Compound & Symmetry & System & Theory & Remark & Formation energy per atom [eV/atom] & observed \\
\hline
Cu2PtNiAl4 & Fmm2 & - & DFT-HSE06 & doubtful: it includes the strain energy of another functional's geometry & -0.61 & - \\
NaHS (sodium hydrosulfide) & P2$_{1}$/m & - & DFT-r2SCAN & - & -0.82 & NaHS (R-3m): formation enthalpy -237.23 kJ/mol (298 K) \\
MnFe & Pm-3m & - & DFT-PBEsol & - & 0.09 & - \\
Pt$_{3}$Cu$_{5}$ & Cmmm & - & SevenNet-l3i5 (machine-learned potential) & - & -0.16 & - \\
Al$_{2}$PbZrO$_{6}$ & R3 & R3 atomic arrangement with 54% mixed pairs & DFT-r2SCAN & - & -2.89 & - \\
V$_{4}$Co$_{4}$Zn$_{3}$Cu & I4mm & - & SevenNet-0 (machine-learned potential) & - & -0.12 & - \\
NaLaZr$_{2}$O$_{6}$ & R3 & - & DFT-HSE06 & - & -3.36 & - \\
Ni2Ge & P63/mmc & - & DFT-PBEsol & - & -0.34 & Ni2Ge (Pnma): formation enthalpy -110.1 kJ/mol \\
HgCu$_{5}$ & P-62m & - & TM & - & 0.08 & - \\
Pd5CuSn4 & P4/mmm & - & DFT-PBEsol & - & -0.37 & - \\
In$_{3}$GaAs$_{3}$Bi & Cm & - & r2SCAN+D3(BJ) & - & -0.24 & - \\
Mn$_{4}$Bi$_{3}$ & C2/m & - & DFT-r2SCAN & doubtful & 0.00 & - \\
In5BSb6 & C222 & - & DFT-r2SCAN & - & -0.06 & - \\
Li2TaNbO6 & Imm2 & - & DFT-PBEsol & - & -2.64 & - \\
Cs2LiLuI6 & Fm-3m & - & DFT-r2SCAN & - & -1.79 & - \\
TaTi4W5 & P4/mmm & - & DFT (LDA) & doubtful: it includes the strain energy of another functional's geometry & 0.03 & - \\
CsCuSe & P6$_{3}$/mmc & - & PET-MAD-S 1.6 (machine-learned potential) & - & -0.79 & - \\
HgCd$_{3}$TeSe$_{3}$ & R3m & - & DFT-r2SCAN & - & -0.57 & - \\
trigonal GST-427 & - & - & rev-vdW-DF2 & - & -0.11 & formation enthalpy -134.9 kJ/mol (layered tetradymite-like, 298 K, silver-saturated, extrapolated from 455-505 K, EMF of galvanic cells) \\
L12 Fe$_{3}$Ga & - & - & SevenNet-0 (machine-learned potential) & - & -0.20 & - \\
C16H28AgN2O2 & C2/c & - & vdW-DF & doubtful: it includes the strain energy of another functional's geometry & -0.16 & - \\
Au$_{3}$Ag$_{4}$In$_{2}$ & C2/m & - & DFT-r2SCAN & - & -0.13 & - \\
Mg2ZrCu & I4/mmm & - & RPA@r2SCAN & - & -0.08 & - \\
Cd$_{2}$Al$_{2}$S$_{4}$Se & P-3m1 & - & r2SCAN+D3(BJ) & - & -1.00 & - \\
Cu$_{2}$GeSSe$_{2}$ & Cmc2$_{1}$ & - & DFT-HSE06 & - & -0.36 & - \\
MnCo3Fe2Ni2 & P-4m2 & - & DFT (LDA) & not the ground state; doubtful & -0.01 & - \\
LaPd$_{4}$Si & Cmmm & - & DFT-PBEsol & - & -0.82 & - \\
Hf$_{2}$TiSe$_{3}$Te$_{3}$ & P3m1 & - & DFT-r2SCAN & doubtful: it includes the strain energy of another functional's geometry & -1.21 & - \\
NiPd$_{8}$In$_{5}$ & Amm2 & - & r2SCAN+rVV10 & doubtful: it includes the strain energy of another functional's geometry & -0.46 & - \\
Ba$_{2}$Mg$_{6}$In & P-3m1 & - & DFT-PBEsol & - & -0.12 & - \\
ScNbNi$_{4}$Al$_{2}$ & P-6m2 & - & DFT-HSE06 & - & -0.54 & - \\
TiNi$_{3}$ & Pmmn & - & vdW-DF-cx & - & -0.46 & TiNi3 (P63/mmc): formation enthalpy -0.36317 eV/atom (298 K) \\